| Formula | Symmetry | Case | Method | Remark | Apparent carrier density from the size of the mean Hall coefficient at 295 K [×10²² cm⁻³] | Hall mobility at 295 K per nm of mean free path [cm²/(V s)] |
|---|---|---|---|---|---|---|
| alpha-Ta5Si3 | I4/mcm | r2SCAN structure | HSE06 + Boltzmann transport with a constant mean free path | the same calculation in r2SCAN missed its lab check | 1.36 | 2.65 |
| rhombohedral Y4Rh9Si5 | #166 | crystal structure from r2SCAN | LAK + Boltzmann transport with a constant mean free path | the same calculation in r2SCAN missed its lab check; so anisotropic that a polycrystal's value can lie far from the mean | 1.48 | 2.04 |
| triclinic PbPt2O4 | #2 | r2SCAN-relaxed structure, a < b < c | r²SCAN with spin–orbit coupling + Boltzmann transport with a constant mean free path | the same calculation in r2SCAN missed its lab check; so anisotropic that a polycrystal's value can lie far from the mean | 2.67 | 0.659 |
| CsCl-type HfOs | - | crystal structure from r2SCAN | PBEsol + Boltzmann transport with a constant mean free path | the same calculation in r2SCAN missed its lab check | 1.37 | 1.94 |
| cubic NaLuPd6O8 | #200 | crystal structure from r2SCAN | LAK + Boltzmann transport with a constant mean free path | the same calculation in r2SCAN missed its lab check; it has a gap, or nearly one, in some functional, so may be no metal | 0.228 | 2.52 |
| Pt5TlP | P4/mmm | r2SCAN structure | r²SCAN with spin–orbit coupling + Boltzmann transport with a constant mean free path | the same calculation in r2SCAN missed its lab check | 1.13 | 1.94 |
| orthorhombic CaPtGe2 | #71 | r2SCAN-relaxed structure, a < b < c | r²SCAN + Boltzmann transport with a constant mean free path | this method missed its lab check; the bands' parts of the mean Hall coefficient nearly cancel, so unequal scattering could change even its sign; so anisotropic that a polycrystal's value can lie far from the mean | 12.0 | 0.229 |
| B2 nickel monoaluminide | #221 | crystal structure from r2SCAN | LAK + Boltzmann transport with a constant mean free path | the same calculation in r2SCAN missed its lab check | 9.99 | 0.856 |
| Ag2BiO3 | Pnna | r2SCAN structure, axes a < b < c | LAK + Boltzmann transport with a constant mean free path | the same calculation in r2SCAN missed its lab check; its Fermi surface is small, so slight doping could change this greatly; so anisotropic that a polycrystal's value can lie far from the mean | 0.0396 | 8.11 |
| rhombohedral CaNi12B6 | #166 | crystal structure from r2SCAN | PBEsol + Boltzmann transport with a constant mean free path | the same calculation in r2SCAN missed its lab check | 12.4 | 0.356 |
| LaRhZn | Pnma | r2SCAN structure, axes b < a < c | HSE06 + Boltzmann transport with a constant mean free path | the same calculation in r2SCAN missed its lab check; so anisotropic that a polycrystal's value can lie far from the mean | 1.43 | 1.82 |
| rhombohedral La2Rh7 | #166 | crystal structure from r2SCAN | r²SCAN with spin–orbit coupling + Boltzmann transport with a constant mean free path | the same calculation in r2SCAN missed its lab check; so anisotropic that a polycrystal's value can lie far from the mean | 5.47 | 0.779 |